Task: estimate the r2SCAN+U result for Li4Co3Sn3Nb2O16 [Cm].
Answer: minimum optical phonon frequency at q = 0 75 cm^-1

Task: estimate the r2SCAN+U result for chromium metaphosphate [Cc].
Answer: minimum optical phonon frequency at q = 0 85 cm^-1

Task: estimate the r2SCAN+rVV10 result for B3 calcium selenide.
Answer: minimum optical phonon frequency at q = 0 210 cm^-1, frequency of the highest optical mode at the Γ point (LO–TO splitting included) 268 cm^-1 and mean polar phonon frequency 210 cm^-1

Q: What does r²SCAN give for gadolinium oxytelluride [I4/mmm]?
A: The minimum optical phonon frequency at q = 0 is 66 cm^-1.

Task: estimate the r2SCAN+rVV10 result for PbY2Si2Se8 [Cc].
Answer: minimum optical phonon frequency at q = 0 35 cm^-1 and maximum phonon frequency ω_max 455 cm^-1

Task: estimate the PBEsol result for BaAgIn4 [Cmcm].
Answer: minimum optical phonon frequency at q = 0 34 cm^-1, maximum zone-center phonon frequency without the nonanalytic correction 162 cm^-1 and vibrational frequency of barium moving in phase with its own copies 90 cm^-1

Task: estimate the r2SCAN+U result for NaSrVF6 [P2_12_12_1].
Answer: minimum optical phonon frequency at q = 0 38 cm^-1

Task: estimate the r2SCAN+rVV10 result for LiRhPb4 [I4/mcm].
Answer: minimum optical phonon frequency at q = 0 38 cm^-1 and maximum zone-center phonon frequency without the nonanalytic correction 258 cm^-1